Simulation summary

BaAg2GeSe3S in Cm; revTPSS (remark: doubtful: it includes the strain energy of another functional's geometry); enthalpy of formation: -0.72 eV per atom
Ru4GeSi3 in P4/mmm; DFT-r2SCAN; density of states N(E) averaged over approximately EF ± 0.2 eV: 0.162 states/eV per atom